Relaxed structures from a DFT study of these cases:
- a Ge dangling bond (backed by three Ge) with added H near the interface of GeO2 on Ge(110)
- a Ge dangling bond (backed by three Ge) near the interface of GeO2 on Ge(110)

They can include metastable forms and reference structures, such as a clean host or a free molecule. Learned potentials proposed many of the starting structures, and made any amorphous part.

A periodic cell (Ge127H5O71, net moment 1 μB), relaxed in r2SCAN:
203
Lattice="11.3532 0 0 0 12.0419 0 -0.2367 0.3268 27.2834" pbc="T T T"
Ge 2.783 2.111 0.688
Ge 8.473 6.128 0.729
Ge 1.342 0.137 0.843
Ge 2.629 6.172 0.759
Ge 2.663 10.081 0.792
Ge 8.408 10.123 0.786
Ge 7.092 0.128 0.903
Ge 8.658 1.96 0.936
Ge 7.254 3.986 0.866
Ge 1.331 4.08 0.879
Ge 1.198 8.139 1.043
Ge 7.066 8.115 1.023
Ge 4.26 2.121 2.702
Ge 4.246 6.106 2.702
Ge 5.597 0.071 2.822
Ge 5.724 4.103 2.81
Ge 9.879 6.109 2.813
Ge 4.175 10.103 2.794
Ge 9.824 10.142 2.828
Ge -0.002 0.047 2.901
Ge 10.007 2.09 2.934
Ge -0.006 4.13 2.927
Ge 5.639 8.118 2.978
Ge 11.233 8.142 3.053
Ge 2.82 2.104 4.746
Ge 7.034 0.092 4.827
Ge 8.471 2.092 4.842
Ge 2.846 6.104 4.772
Ge 2.818 10.107 4.84
Ge 1.422 0.07 4.875
Ge 1.419 4.116 4.89
Ge 7.059 4.103 4.865
Ge 8.476 6.11 4.853
Ge 8.46 10.136 4.862
Ge 1.408 8.102 4.955
Ge 7.056 8.115 4.964
Ge 5.64 0.109 6.832
Ge 4.203 2.099 6.795
Ge 9.892 2.097 6.841
Ge 4.246 6.099 6.805
Ge 4.25 10.126 6.826
Ge -0.042 0.096 6.852
Ge -0.039 4.102 6.869
Ge 5.647 4.088 6.859
Ge 9.908 6.115 6.881
Ge 9.911 10.113 6.859
Ge 0 8.109 6.966
Ge 5.648 8.111 6.961
Ge 2.782 2.1 8.815
Ge 2.835 6.037 8.809
Ge 2.818 10.196 8.807
Ge 7.071 12.142 8.82
Ge 1.351 0.109 8.863
Ge 8.495 2.101 8.852
Ge 1.357 4.097 8.878
Ge 7.064 4.093 8.866
Ge 8.481 6.101 8.899
Ge 8.469 10.122 8.854
Ge 7.065 8.102 8.967
Ge 1.528 8.106 9.115
H 2.515 8.12 10.457
Ge 4.217 2.091 10.805
Ge 4.243 10.127 10.799
Ge 5.642 12.133 10.799
Ge 9.914 2.126 10.856
Ge -0.04 4.134 10.909
Ge 5.636 4.089 10.855
Ge 4.215 6.074 10.851
Ge 9.86 10.116 10.865
Ge -0.059 12.121 10.886
Ge 9.822 6.099 10.972
Ge 5.619 8.102 10.972
Ge 11.243 8.11 10.97
Ge 7.152 12.146 12.705
Ge 2.78 2.068 12.793
Ge 8.471 2.135 12.827
Ge 2.907 10.139 12.832
Ge 1.414 12.078 12.848
Ge 1.364 4.079 12.924
Ge 6.939 4.083 12.915
Ge 2.789 6.104 12.868
Ge 1.43 8.143 12.907
Ge 8.462 10.082 12.869
Ge 8.352 6.104 12.994
Ge 6.959 8.142 13.083
Ge 5.854 0.266 14.708
Ge 9.87 1.947 14.817
Ge 4.173 2.028 14.799
Ge 9.874 10.035 14.85
Ge 4.359 10.369 14.845
Ge -0.066 12.001 14.798
Ge 11.192 4.015 14.882
Ge 5.428 4.135 14.902
Ge 9.894 6.087 14.924
Ge -0.039 8.075 14.859
Ge 4.12 6.238 14.952
Ge 5.5 8.246 15.201
O 7.015 0.373 16.1
O 3.045 1.621 16.124
O 6.738 3.974 16.105
H 8.98 10.039 16.091
O 3.103 10.68 16.055
O 2.954 6.217 16.303
O 0.838 4.083 16.361
O 0.748 11.924 16.382
O 9.067 6.346 16.494
O 0.758 8.136 16.456
Ge 8.464 1.236 16.676
Ge 2.443 12.138 16.745
O 6.115 8.131 16.885
H 6.327 11.424 17.215
Ge 2.017 7.297 17.3
O 5.605 10.87 17.584
O 11.143 1.923 17.76
Ge 6.913 3.705 17.82
O 9.218 12.068 17.753
O 8.026 2.385 17.935
Ge 0.249 3.583 17.928
O 2.959 8.539 18.073
Ge 9.144 5.819 18.157
Ge 6.093 9.325 18.199
O 10.261 4.536 18.481
O 7.561 5.151 18.544
O 2.735 12.243 18.453
O 5.432 3.186 18.592
O 1.305 6.328 18.567
Ge 10.42 0.724 18.821
O 7.719 9.291 18.852
O 1.551 3.595 19.075
O 9.487 7.129 19.271
O 0.138 11.518 19.405
O 3.841 5.288 19.455
Ge 2.099 5.159 19.607
O 5.09 9.086 19.612
Ge 3.377 8.875 19.739
Ge 1.824 11.702 19.839
Ge 4.801 3.944 20.032
Ge 8.262 8.127 20.028
O 9.895 1.669 20.18
O 6.919 7.098 20.449
O 2.441 10.181 20.412
O 3.15 7.606 20.904
O 3.667 3.065 21.003
O 6.174 4.349 21.023
O 1.949 0.821 21.132
O 1.52 5.398 21.23
O 7.537 0.694 21.319
O 8.777 8.96 21.485
O 4.687 0.491 21.637
Ge 9.008 1.572 21.656
Ge 6.685 5.884 21.652
Ge 3.342 1.579 21.847
Ge 1.979 6.902 21.976
O 8.669 3.202 22.106
O 0.548 7.88 22.178
O 6.279 10.379 22.215
Ge 6.24 12.131 22.317
O 5.336 6.486 22.599
O 8.086 5.726 22.699
Ge 7.714 9.529 22.773
O 10.032 0.966 22.929
O 0.005 10.517 22.99
O 2.877 1.882 23.504
Ge 8.629 4.249 23.483
O 2.687 6.474 23.517
Ge 0.24 8.899 23.556
O 8.542 10.748 23.683
Ge 10.109 11.488 23.742
O 7.219 8.261 23.844
O 6.398 0.766 23.927
Ge 5.74 7.357 24.044
O 10.207 4.519 24.183
O 4.574 3.891 24.347
O 10.141 8.377 24.423
O 4.441 8.422 24.567
O 7.453 3.75 24.685
O 1.572 8.747 24.712
Ge 3.071 3.085 24.76
O 1.767 4.263 24.825
Ge 2.048 7.062 25.019
H 3.995 12.279 24.983
O 0.209 2.141 25.159
Ge 0.083 3.897 25.258
Ge 5.948 4.46 25.254
O 6.107 6.195 25.286
Ge 5.464 12.199 25.297
O 10.508 11.63 25.427
O 0.454 6.383 25.483
O 5.998 10.533 25.592
Ge 10.449 7.454 25.884
Ge 4.766 9.367 26.016
O 3.247 2.295 26.319
Ge 10.868 1.043 26.351
O 9.078 6.537 26.418
O 3.096 6.76 26.381
O 3.379 10.277 26.562
O 5.939 1.002 26.746
O 9.339 1.836 26.75
H 9.054 10.412 26.83
O 5.728 4.061 26.932
O 11.116 4.234 26.96
O 5.408 8.302 27.218
O 10.933 8.536 27.172

A periodic cell (Ge127H5O71, net moment 1 μB), relaxed in r2SCAN:
203
Lattice="11.3532 0 0 0 12.0419 0 -0.2367 0.3268 27.2834" pbc="T T T"
Ge 2.763 2.113 0.69
Ge 8.452 6.128 0.732
Ge 1.324 0.137 0.848
Ge 2.605 6.174 0.756
Ge 2.643 10.081 0.787
Ge 8.38 10.12 0.795
Ge 7.071 0.129 0.902
Ge 8.639 1.959 0.931
Ge 7.236 3.985 0.864
Ge 1.307 4.082 0.883
Ge 1.172 8.143 1.029
Ge 7.038 8.114 1.044
Ge 4.246 2.122 2.697
Ge 4.224 6.104 2.697
Ge 5.58 0.073 2.821
Ge 5.708 4.102 2.808
Ge 9.849 6.116 2.822
Ge 4.157 10.106 2.784
Ge 9.796 10.137 2.833
Ge -0.026 0.048 2.903
Ge 9.983 2.089 2.931
Ge 11.319 4.126 2.93
Ge 5.607 8.116 3.01
Ge 11.214 8.142 3.038
Ge 2.815 2.104 4.744
Ge 7.02 0.097 4.823
Ge 8.464 2.092 4.847
Ge 2.819 6.092 4.757
Ge 2.794 10.117 4.822
Ge 1.404 0.082 4.873
Ge 1.4 4.106 4.887
Ge 7.048 4.097 4.859
Ge 8.441 6.113 4.87
Ge 1.39 8.102 4.928
Ge 8.422 10.13 4.872
Ge 6.996 8.116 5.027
Ge 5.636 0.122 6.83
Ge 4.192 2.1 6.803
Ge 9.891 2.094 6.847
Ge 4.195 6.035 6.8
Ge 9.903 10.126 6.837
Ge 4.191 10.194 6.823
Ge -0.037 0.097 6.864
Ge -0.034 4.097 6.88
Ge 5.644 4.076 6.856
Ge 9.903 6.098 6.862
Ge -0.039 8.108 6.908
Ge 5.445 8.108 7.239
H 4.47 8.125 8.556
Ge 2.768 2.101 8.821
Ge 2.798 6.089 8.832
Ge 2.777 10.149 8.834
Ge 7.074 12.133 8.82
Ge 8.491 2.1 8.856
Ge 1.358 4.112 8.901
Ge 7.07 4.103 8.864
Ge 8.532 6.086 8.911
Ge 1.393 8.106 8.888
Ge 8.517 10.136 8.863
Ge 1.348 12.139 8.888
Ge 7.163 8.101 9.011
Ge 4.22 2.092 10.799
Ge 5.631 4.099 10.843
Ge 4.256 10.098 10.797
Ge 5.636 12.123 10.791
Ge 9.904 2.127 10.867
Ge -0.032 4.12 10.923
Ge 4.226 6.102 10.852
Ge -0.003 8.113 10.914
Ge 9.917 10.102 10.87
Ge -0.056 12.138 10.901
Ge 9.884 6.114 10.979
Ge 5.676 8.1 10.998
Ge 7.161 12.127 12.693
Ge 2.802 2.069 12.8
Ge 8.458 2.133 12.826
Ge 2.935 10.141 12.838
Ge 1.435 12.081 12.846
Ge 1.385 4.077 12.927
Ge 6.949 4.102 12.9
Ge 2.822 6.099 12.881
Ge 1.476 8.14 12.889
Ge 8.498 10.075 12.864
Ge 8.385 6.112 12.99
Ge 6.989 8.145 13.116
Ge 5.874 0.252 14.703
Ge 9.873 1.946 14.809
Ge 4.205 2.026 14.796
Ge -0.017 8.072 14.828
Ge 9.907 10.039 14.846
Ge -0.042 12.009 14.797
Ge 11.208 4.008 14.881
Ge 5.455 4.136 14.898
Ge 9.917 6.084 14.922
Ge 4.376 10.363 14.857
Ge 4.153 6.234 14.964
Ge 5.528 8.246 15.22
O 7.039 0.357 16.09
O 3.091 1.624 16.135
O 6.77 3.966 16.096
H 9.017 10.025 16.089
O 3.118 10.682 16.061
O 2.991 6.202 16.319
O 0.852 4.069 16.361
O 0.814 8.143 16.407
O 0.772 11.952 16.38
O 9.096 6.367 16.492
Ge 8.476 1.234 16.677
Ge 2.468 12.146 16.748
O 6.13 8.138 16.907
H 6.342 11.427 17.216
Ge 2.041 7.296 17.289
O 5.619 10.883 17.598
O 11.137 1.925 17.768
Ge 6.925 3.705 17.815
O 9.226 12.063 17.753
O 8.026 2.374 17.94
Ge 0.252 3.582 17.928
O 2.972 8.539 18.074
Ge 9.154 5.828 18.152
Ge 6.103 9.338 18.216
O 10.267 4.541 18.475
O 7.571 5.156 18.532
O 2.747 12.248 18.459
O 5.436 3.199 18.579
O 1.308 6.334 18.55
Ge 10.421 0.72 18.827
O 7.727 9.304 18.872
O 1.554 3.599 19.076
O 9.491 7.133 19.274
O 0.144 11.516 19.402
O 3.84 5.292 19.453
Ge 2.098 5.167 19.598
O 5.093 9.099 19.623
Ge 3.381 8.878 19.741
Ge 1.828 11.703 19.838
Ge 4.801 3.946 20.023
Ge 8.267 8.127 20.037
O 9.892 1.658 20.189
O 6.919 7.099 20.446
O 2.439 10.181 20.411
O 3.151 7.608 20.905
O 3.673 3.06 20.994
O 6.171 4.354 21.017
O 1.945 0.823 21.131
O 1.512 5.407 21.219
O 7.527 0.691 21.323
O 8.778 8.951 21.501
O 4.677 0.483 21.646
Ge 8.998 1.569 21.66
Ge 6.678 5.888 21.651
Ge 3.339 1.581 21.846
Ge 1.973 6.907 21.97
O 8.658 3.201 22.103
O 0.543 7.889 22.166
O 6.276 10.372 22.219
Ge 6.233 12.124 22.321
O 5.329 6.49 22.599
O 8.076 5.726 22.701
Ge 7.709 9.524 22.782
O 10.016 0.969 22.941
O -0.007 10.52 22.991
O 2.864 1.888 23.5
Ge 8.613 4.247 23.481
O 2.671 6.471 23.513
Ge 0.226 8.898 23.548
O 8.532 10.747 23.692
Ge 10.098 11.488 23.75
O 6.389 0.757 23.932
O 7.21 8.259 23.856
Ge 5.73 7.357 24.048
O 10.189 4.516 24.185
O 4.555 3.895 24.347
O 10.124 8.369 24.405
O 4.43 8.417 24.575
O 7.433 3.748 24.679
O 1.554 8.741 24.707
Ge 3.053 3.087 24.76
O 1.749 4.264 24.826
Ge 2.026 7.054 25.016
H 3.98 12.273 24.975
O 0.197 2.14 25.164
Ge 0.065 3.896 25.26
Ge 5.931 4.459 25.254
O 6.092 6.195 25.291
Ge 5.448 12.192 25.298
O 10.498 11.627 25.434
O 0.43 6.38 25.48
O 5.981 10.528 25.601
Ge 10.427 7.456 25.874
Ge 4.745 9.364 26.025
O 3.226 2.296 26.319
Ge 10.854 1.043 26.355
O 9.05 6.551 26.418
O 3.073 6.754 26.378
O 3.354 10.277 26.554
O 5.914 0.999 26.747
O 9.322 1.834 26.748
H 9.022 10.395 26.836
O 5.711 4.057 26.93
O 11.094 4.234 26.962
O 5.372 8.309 27.247
O 10.915 8.547 27.15

A periodic cell (Ge127H5O71, charge +1), relaxed in r2SCAN:
203
Lattice="11.3532 0 0 0 12.0419 0 -0.2367 0.3268 27.2834" pbc="T T T"
Ge 2.78 2.112 0.674
Ge 8.468 6.129 0.707
Ge 2.619 6.174 0.726
Ge 1.345 0.138 0.828
Ge 7.257 3.984 0.845
Ge 2.658 10.082 0.776
Ge 8.406 10.129 0.761
Ge 7.088 0.129 0.889
Ge 8.657 1.958 0.924
Ge 1.329 4.078 0.867
Ge 1.19 8.142 1.018
Ge 7.067 8.121 1
Ge 4.26 6.108 2.635
Ge 4.257 2.118 2.684
Ge 5.594 0.071 2.81
Ge 5.725 4.093 2.787
Ge 9.879 6.109 2.792
Ge 4.171 10.105 2.783
Ge 9.825 10.15 2.801
Ge 0.005 0.047 2.885
Ge 10.009 2.083 2.923
Ge -0.009 4.129 2.918
Ge 5.641 8.125 2.956
Ge 11.227 8.145 3.023
Ge 2.824 2.094 4.733
Ge 2.821 6.105 4.67
Ge 7.014 0.09 4.825
Ge 8.485 2.073 4.839
Ge 7.08 4.086 4.831
Ge 8.477 6.104 4.831
Ge 2.819 10.109 4.835
Ge 8.465 10.158 4.837
Ge 1.416 0.068 4.871
Ge 1.422 4.102 4.885
Ge 1.399 8.113 4.92
Ge 7.081 8.129 4.926
Ge 4.469 6.115 6.494
Ge 5.628 0.097 6.845
Ge 4.187 2.089 6.795
Ge 9.898 2.091 6.85
Ge 5.694 4.035 6.844
Ge 9.892 10.122 6.842
Ge -0.032 0.087 6.861
Ge -0.039 4.112 6.868
Ge 9.883 6.103 6.863
Ge -0.048 8.101 6.895
Ge 5.702 8.172 6.947
Ge 4.213 10.121 6.851
H 3.396 6.082 7.767
Ge 2.781 2.086 8.831
Ge 7.067 12.13 8.827
Ge 8.491 2.092 8.861
Ge 1.296 4.046 8.926
Ge 7.073 4.1 8.878
Ge 8.497 6.103 8.91
Ge 1.295 8.173 8.937
Ge 2.794 10.123 8.862
Ge 8.48 10.115 8.867
Ge 1.355 12.122 8.881
Ge 7.074 8.094 8.985
Ge 2.557 6.112 9.208
Ge 4.203 2.08 10.824
Ge 4.232 10.11 10.839
Ge 5.632 12.122 10.803
Ge 9.883 2.101 10.883
Ge 5.624 4.075 10.855
Ge 9.865 10.114 10.89
Ge -0.058 12.118 10.904
Ge -0.084 4.109 10.959
Ge 4.244 6.093 10.971
Ge 9.841 6.117 10.987
Ge -0.066 8.13 10.975
Ge 5.642 8.119 11.006
Ge 7.13 12.128 12.725
Ge 2.777 2.059 12.819
Ge 8.444 2.12 12.849
Ge 1.354 4.064 12.949
Ge 6.934 4.09 12.919
Ge 1.454 8.147 12.92
Ge 2.919 10.142 12.879
Ge 8.466 10.082 12.892
Ge 1.409 12.071 12.87
Ge 2.782 6.091 12.951
Ge 8.359 6.106 13.003
Ge 6.97 8.142 13.12
Ge 5.85 0.259 14.738
Ge 9.85 1.943 14.838
Ge 4.173 2.023 14.823
Ge -0.072 12.005 14.821
Ge 11.182 4.002 14.902
Ge 5.438 4.123 14.922
Ge 9.897 6.081 14.933
Ge -0.042 8.071 14.855
Ge 9.878 10.035 14.872
Ge 4.367 10.364 14.897
Ge 4.133 6.22 15.014
Ge 5.502 8.235 15.237
O 7.019 0.367 16.115
O 3.036 1.621 16.138
O 6.763 3.942 16.101
H 8.985 10.023 16.113
O 3.081 10.681 16.066
O 0.837 4.072 16.369
O 2.979 6.191 16.365
O 0.797 8.132 16.423
O 0.741 11.93 16.401
O 9.071 6.371 16.494
Ge 8.459 1.235 16.707
Ge 2.435 12.14 16.769
O 6.122 8.103 16.912
H 6.324 11.406 17.229
Ge 2.019 7.293 17.322
O 5.594 10.832 17.547
O 11.127 1.92 17.762
Ge 6.914 3.706 17.829
O 9.215 12.061 17.769
Ge 0.236 3.578 17.938
O 8.015 2.377 17.967
O 2.951 8.547 18.085
Ge 9.139 5.832 18.157
Ge 6.094 9.311 18.217
O 10.24 4.532 18.462
O 7.551 5.167 18.529
O 2.739 12.242 18.472
O 5.418 3.204 18.577
O 1.282 6.33 18.575
Ge 10.421 0.718 18.836
O 7.721 9.301 18.86
O 1.535 3.593 19.085
O 9.491 7.138 19.269
O 0.142 11.512 19.408
O 3.823 5.292 19.451
Ge 2.084 5.158 19.613
O 5.087 9.091 19.625
Ge 3.374 8.879 19.752
Ge 1.824 11.701 19.858
Ge 4.791 3.953 20.027
Ge 8.27 8.135 20.036
O 9.906 1.668 20.192
O 6.924 7.105 20.444
O 2.442 10.182 20.432
O 3.145 7.597 20.899
O 3.661 3.071 21
O 6.171 4.358 21.006
O 1.942 0.827 21.142
O 1.503 5.397 21.234
O 7.537 0.699 21.316
O 8.782 8.968 21.492
O 4.685 0.497 21.635
Ge 6.683 5.889 21.645
Ge 9.004 1.58 21.66
Ge 3.341 1.586 21.848
Ge 1.968 6.903 21.97
O 8.663 3.213 22.099
O 0.542 7.888 22.167
O 6.279 10.385 22.215
Ge 6.239 12.138 22.312
O 5.333 6.49 22.593
O 8.08 5.733 22.696
Ge 7.713 9.537 22.777
O 10.019 0.982 22.945
O -0.002 10.527 22.977
O 2.874 1.888 23.505
Ge 8.627 4.258 23.477
O 2.681 6.475 23.508
Ge 0.234 8.91 23.541
O 8.539 10.753 23.692
Ge 10.105 11.494 23.739
O 7.216 8.268 23.848
O 6.397 0.774 23.923
Ge 5.737 7.362 24.036
O 10.205 4.526 24.179
O 4.571 3.899 24.338
O 10.136 8.381 24.407
O 4.436 8.428 24.557
O 7.454 3.76 24.685
O 1.562 8.754 24.703
Ge 3.069 3.094 24.754
O 1.766 4.271 24.834
Ge 2.041 7.069 25.004
H 3.99 12.281 24.975
O 0.213 2.146 25.158
Ge 5.946 4.468 25.243
Ge 0.079 3.901 25.252
O 6.099 6.204 25.284
Ge 5.46 12.205 25.288
O 10.516 11.627 25.423
O 0.452 6.389 25.485
O 5.997 10.541 25.591
Ge 10.443 7.46 25.866
Ge 4.763 9.374 26.002
Ge 10.87 1.043 26.339
O 3.254 2.303 26.314
O 9.074 6.537 26.403
O 3.094 6.766 26.362
O 3.377 10.284 26.554
O 5.927 1.007 26.744
O 9.339 1.83 26.746
H 9.056 10.421 26.808
O 5.726 4.064 26.922
O 11.108 4.234 26.958
O 5.397 8.311 27.215
O 10.917 8.54 27.161

A periodic cell (Ge127H5O71, net moment 1 μB), relaxed in r2SCAN:
203
Lattice="11.3532 0 0 0 12.0419 0 -0.2367 0.3268 27.2834" pbc="T T T"
Ge 2.766 2.112 0.689
Ge 8.458 6.127 0.721
Ge 1.33 0.137 0.848
Ge 2.612 6.172 0.752
Ge 2.647 10.079 0.792
Ge 8.389 10.125 0.779
Ge 7.073 0.128 0.902
Ge 8.643 1.957 0.936
Ge 7.241 3.985 0.867
Ge 1.314 4.08 0.88
Ge 1.177 8.139 1.023
Ge 7.051 8.114 1.021
Ge 4.244 2.123 2.699
Ge 4.229 6.106 2.694
Ge 5.575 0.072 2.818
Ge 5.708 4.102 2.81
Ge 9.861 6.107 2.807
Ge 4.16 10.099 2.797
Ge 9.805 10.144 2.818
Ge -0.018 0.047 2.904
Ge 9.985 2.088 2.939
Ge -0.025 4.127 2.927
Ge 5.624 8.115 2.978
Ge 11.214 8.143 3.026
Ge 2.813 2.105 4.748
Ge 7.005 0.089 4.826
Ge 2.835 6.105 4.764
Ge 8.452 6.104 4.845
Ge 2.807 10.099 4.849
Ge 8.433 10.142 4.848
Ge 1.421 0.068 4.87
Ge 8.449 2.09 4.851
Ge 1.409 4.117 4.886
Ge 7.031 4.105 4.874
Ge 1.386 8.097 4.918
Ge 7.037 8.113 4.968
Ge 5.621 0.097 6.842
Ge 4.201 2.101 6.799
Ge 9.899 2.083 6.834
Ge 4.2 6.115 6.824
Ge 9.893 10.131 6.827
Ge -0.027 0.088 6.851
Ge -0.051 4.103 6.865
Ge 5.623 4.107 6.879
Ge 9.875 6.104 6.868
Ge -0.06 8.111 6.889
Ge 4.225 10.111 6.856
Ge 5.637 8.108 6.977
Ge 2.772 2.098 8.812
Ge 8.506 2.091 8.841
Ge 2.72 6.109 8.797
Ge 2.783 10.112 8.845
Ge 8.496 10.122 8.847
Ge 7.081 12.133 8.813
Ge 1.337 4.098 8.883
Ge 7.076 4.077 8.87
Ge 8.476 6.107 8.911
Ge 1.337 8.119 8.893
Ge 1.365 12.124 8.873
Ge 7.075 8.124 8.98
H 5.343 6.185 9.288
Ge 4.367 6.105 10.651
Ge 4.202 2.07 10.808
Ge 4.232 10.126 10.824
Ge 5.642 12.125 10.785
Ge 9.914 2.122 10.854
Ge 5.659 4.026 10.863
Ge -0.043 4.129 10.914
Ge -0.031 8.119 10.925
Ge 9.899 10.108 10.858
Ge -0.049 12.126 10.888
Ge 9.861 6.122 10.962
Ge 5.681 8.175 11.029
Ge 7.156 12.131 12.698
Ge 2.784 2.067 12.803
Ge 8.472 2.125 12.821
Ge 2.852 6.1 12.838
Ge 1.386 4.093 12.913
Ge 6.959 4.089 12.919
Ge 1.485 8.13 12.873
Ge 8.504 10.089 12.866
Ge 2.916 10.15 12.857
Ge 1.417 12.082 12.854
Ge 8.38 6.111 12.984
Ge 7.007 8.159 13.131
Ge 5.868 0.262 14.706
Ge 9.873 1.948 14.813
Ge 4.194 2.03 14.796
Ge -0.008 8.061 14.816
Ge 9.917 10.035 14.845
Ge -0.046 12.012 14.809
Ge 11.208 4.012 14.874
Ge 5.452 4.133 14.903
Ge 9.912 6.084 14.918
Ge 4.372 10.372 14.863
Ge 4.161 6.238 14.95
Ge 5.525 8.255 15.223
O 7.035 0.363 16.091
O 3.083 1.63 16.139
O 6.763 3.966 16.104
H 9.026 9.999 16.088
O 3.124 10.688 16.078
O 2.997 6.2 16.304
O 0.85 4.072 16.355
O 0.821 8.137 16.395
O 0.773 11.949 16.388
O 9.094 6.369 16.489
Ge 8.474 1.238 16.678
Ge 2.468 12.152 16.758
O 6.131 8.142 16.907
H 6.346 11.429 17.217
Ge 2.046 7.29 17.28
O 5.623 10.886 17.6
O 11.134 1.927 17.761
Ge 6.924 3.705 17.822
O 9.225 12.065 17.75
O 8.027 2.376 17.944
Ge 0.252 3.583 17.922
Ge 9.153 5.83 18.15
O 2.979 8.531 18.066
Ge 6.105 9.34 18.218
O 10.267 4.543 18.469
O 7.571 5.158 18.533
O 1.311 6.327 18.539
O 2.746 12.259 18.468
O 5.437 3.194 18.586
Ge 10.42 0.724 18.825
O 7.729 9.304 18.872
O 1.553 3.597 19.07
O 9.492 7.135 19.271
O 0.143 11.52 19.401
O 3.839 5.288 19.451
Ge 2.098 5.164 19.594
O 5.092 9.101 19.622
Ge 3.38 8.875 19.735
Ge 1.826 11.704 19.842
Ge 4.8 3.944 20.028
Ge 8.269 8.127 20.039
O 9.893 1.664 20.186
O 6.922 7.097 20.444
O 2.434 10.175 20.402
O 3.149 7.603 20.895
O 3.668 3.059 20.996
O 6.17 4.354 21.019
O 1.946 0.817 21.14
O 1.507 5.407 21.212
O 7.532 0.69 21.319
O 8.781 8.951 21.501
O 4.681 0.484 21.642
Ge 9 1.571 21.659
Ge 6.679 5.888 21.652
Ge 3.341 1.578 21.849
Ge 1.972 6.906 21.966
O 8.656 3.201 22.104
O 0.545 7.89 22.161
O 6.28 10.373 22.218
Ge 6.237 12.126 22.319
O 5.33 6.494 22.596
O 8.078 5.726 22.7
Ge 7.713 9.525 22.784
O 10.023 0.969 22.935
O -0.003 10.519 22.987
O 2.869 1.885 23.503
Ge 8.617 4.247 23.482
O 2.673 6.47 23.506
Ge 0.23 8.898 23.545
O 8.537 10.749 23.691
Ge 10.104 11.489 23.746
O 6.392 0.763 23.928
O 7.212 8.26 23.856
Ge 5.73 7.358 24.047
O 10.195 4.514 24.179
O 4.561 3.892 24.347
O 10.127 8.367 24.401
O 4.428 8.421 24.567
O 7.44 3.749 24.683
O 1.558 8.74 24.703
Ge 3.059 3.085 24.762
O 1.755 4.263 24.824
Ge 2.032 7.053 25.01
H 3.984 12.28 24.975
O 0.199 2.142 25.164
Ge 0.07 3.898 25.259
Ge 5.936 4.458 25.255
O 6.094 6.194 25.287
Ge 5.452 12.198 25.295
O 10.507 11.629 25.429
O 0.436 6.377 25.47
O 5.984 10.532 25.589
Ge 10.431 7.45 25.867
Ge 4.75 9.368 26.016
O 3.233 2.295 26.32
Ge 10.859 1.043 26.355
O 9.06 6.535 26.408
O 3.079 6.751 26.372
O 3.366 10.281 26.562
O 5.921 1.003 26.744
O 9.325 1.83 26.752
H 9.031 10.415 26.82
O 5.715 4.058 26.932
O 11.099 4.236 26.96
O 10.918 8.541 27.145
O 5.389 8.302 27.219
